HSE predicts that a carbon dopant on an oxygen site neighboring a gallium dopant on an aluminum site in sapphire (aluminum(III) oxide) (charge 0, spin 1, about C1 symmetry, nucleus: O with 4 Al at 1.86 to 2.06 Å, 2.6 Å from the atom with the most spin) has a Np↑ − Np↓ in the atom's PAW sphere of 0.050 electrons.

HSE gives a tin dopant on an yttrium site in cubic yttrium sesquioxide (Ia-3) (charge -2, spin 1/2, on the Y site with 6 O at a mean 2.28 Å, about C3 symmetry, nucleus: O with 3 Y at 2.16 to 2.26 Å, 2.84 Å from the atom with the most spin, mean of 3 alike) (remark: this charge is never the stable one) a Np↑ − Np↓ in the atom's PAW sphere of 0.020 electrons.

HSE gives a germanium dopant on an aluminum site neighboring an oxygen dopant on a nitrogen site in aluminium nitride (charge +1, spin 1/2, about Cs symmetry, nucleus: N with 1 Ge at 1.90 Å and 3 Al at 1.90 to 1.93 Å, 1.9 Å from the atom with the most spin) (remark: this charge is never the stable one) a Np↑ − Np↓ in the atom's PAW sphere of 0.067 electrons.

HSE predicts that an aluminum dopant on a zirconium site neighboring a hafnium dopant on a zirconium site in monoclinic zirconium(IV) oxide (charge 0, spin 1/2, about C1 symmetry, nucleus: O with 1 Al at 2.11 Å and 2 Zr at 2.32 to 2.33 Å, with the most spin) (remark: a lower, rearranged state exists) has a Np↑ − Np↓ in the atom's PAW sphere of 0.703 electrons.

HSE predicts that an aluminum dopant on a hafnium site neighboring a nitrogen dopant on an oxygen site in ferroelectric orthorhombic hafnium(IV) oxide (charge +1, spin 1/2, on the O site with 3 Hf at a mean 2.10 Å, about C1 symmetry, nucleus: O with 1 N at 1.41 Å and 2 Hf at 2.15 to 2.27 Å, 1.41 Å from the atom with the most spin) (remark: the electron may be partly the host's own) has a Np↑ − Np↓ in the atom's PAW sphere of 0.067 electrons.